DFT results

r²SCAN gives vacancy-mediated Sb diffusion in NiSi₂ (Fm3̄m) (replacing silicon, with a silicon-site vacancy as its partner) an antimony Bader net charge in the minimum-energy state of 0.34 e, a Sb magnetic moment in the lowest-energy configuration of 0 μB, a defect-induced volume change upon relaxation, lowest-energy state of 3.0 Å^3, a closest Sb-Ni contact in the lowest-energy structure of 2.41 Å and a closest Sb-Si contact in the lowest-energy structure of 2.81 Å.